Computed values

GGA-PBEsol predicts that HfGeSi2O8 in Pmmm (at 10 GPa) has an average electron effective mass of 0.49 m_e.

HSE06@PBE predicts that SnSi3Ge4 in P-4m2 (ε = +1.6% along [001], all other strain components zero) has a calculated bandgap of 0.77 eV.